{"formula": "Rb₂TeCl₄Br₂", "sg": "I4/mmm", "xc": "vdW-DF3-opt1", "formation energy [eV per atom]": -1.4}